First-principles data

Calculations on cubic YP3N6 (space group No. 205) with a learned potential, on a structure that the potential relaxed and DFT didn't yield a volume after relaxation with a machine-learning interatomic potential instead of DFT of 11.75 Å3/atom, a MLIP formation energy (MLIP-relaxed structure, no DFT relaxation) of -0.747 eV atom⁻¹ and an energy relative to competing phases from a machine-learning potential, on a geometry optimized with the potential but not with DFT of 135 meV/atom.
Calculations on h-zirconium ruthenium phosphide with r2SCAN yield an enthalpy of formation of -1.20 eV atom⁻¹.
Calculations on rhombohedral LaSi2N3Cl2 (space group No. 155) with r2SCAN+U ΔSCF, scaled to measurement yield an estimated position of the lowest-energy 4f–5d absorption of trivalent cerium of 3.34 eV.
With r2SCAN, we obtain for triclinic Ti3B8O6N8 (space group No. 2) an enthalpy of formation of -2.02 eV atom⁻¹.
With r2SCAN, we obtain for the tetragonal CoPt2Zn (221) surface (space group No. 123) a specific surface energy of 1.84 J/m2.
Calculations on trigonal Pt8Ag14F (space group No. 156) with r2SCAN yield an enthalpy of formation of -0.15 eV atom⁻¹.
With r2SCAN, we obtain for Bi2AlIrO6 (space group R-3) (no spin) an enthalpy of formation of -1.58 eV atom⁻¹.
Calculations on TbNi2Si2 (space group P4/nmm) with r2SCAN yield a ρ_calc of 7.52 g/cm^3 and an electronic density of states at the Fermi level N(E_F) of 0.505 per eV per atom.
Calculations on tetragonal BeZnSn2As4 (space group No. 82) with G0W0 from r2SCAN (with r2SCAN's spin-orbit coupling added) yield a minimum vertical band gap from one-shot GW with spin-orbit coupling of 1.12 eV and a calculated G₀W₀+SOC gap difference E_g(direct) − E_g(fundamental) of 0.00 eV.
With r2SCAN+rVV10, we obtain for the orthorhombic HgZn2Te3 (130) surface (space group No. 44) a specific surface energy of 0.44 J/m2.
Calculations on tetragonal NbNi4In (space group No. 129) with r2SCAN yield a ρ_calc of 8.55 g/cm^3, an energy relative to the most stable decomposition products of 142 meV/atom, an energy of cohesion of 4.69 eV atom⁻¹ and an electronic density of states at the Fermi level N(E_F) of 0.61 per eV per atom.
With r2SCAN, we obtain for tetragonal Nb15TcC16 (space group No. 107) an enthalpy of formation of -0.45 eV atom⁻¹.